## gaseous Se(NH2)(OtBu)⁺, doublet, cation of: amido(tert-butoxo)selenium
ωB97X-D3(BJ) results
interatomic distance d(Se-N): 1.751 Å
interatomic distance d(Se-O): 1.709 Å
bond angle ∠(N–Se–O): 96 °